Simulation summary

| Crystal | Space group | measured | Method | Total magnetic moment per atom [μ_B/atom] |
|---|---|---|---|---|
| KHPO3F | P2_1 | - | r2SCAN+rVV10 | 0.00 |
| Hg2PtF6 | R-3 | - | r2SCAN+rVV10 | 0.00 |
| K2Na2Zn3F10 | I4/mmm | - | r²SCAN | 0.00 |
| HfMn2Pt3Sb3 | Imm2 | - | r²SCAN | 1.00 |
| LiCrB4 | P6/mmm | - | r²SCAN | 0.00 |
| Mg3WN4 | I4/mmm | - | HSE06 | 0.00 |
| Sr2ScSbO6 | C2/m | - | HSE06 | 0.00 |
| Rb2WO4 | Fd-3m | - | PBE | 0.00 |
| Fe3Se4Br | Pmn2_1 | - | r2SCAN+rVV10 | 0.00 |
| CeCo12B6 | R-3m | saturation moment per atom = 0.24 μB (4 K, at 2 T) | r²SCAN | 0.47 |
| Tl2HgF4 | I4/mmm | - | r2SCAN+rVV10 | 0.00 |
| PtSi2B2P4 | P1 | - | PBE | 0.00 |
| Y5Pd2Pb | I4/mcm | - | PBE | 0.00 |
| Th2Mn2Co15 | R-3m | - | r²SCAN | 1.58 |
| ZrNb3 | Fm-3m | - | r²SCAN | 0.00 |
| ScPt4Cd | F-43m | - | r²SCAN | 0.00 |